Simulation summary

* orthorhombic TaPt6Pb (Amm2, orthorhombic), ε_biax = +1% in the (100) plane: PBEsol near-Fermi-level density of states (DOS, window half-width ≈ 0.4 eV) 0.527 states/eV per atom, strain energy 2.420 meV per atom, average in-plane stress (σ_xx + σ_yy)/2 (tensile > 0) 2.333 GPa